Calculated properties

## SiSn in Cm
DFT (PBEsol) results
calculated band gap: 0.00 eV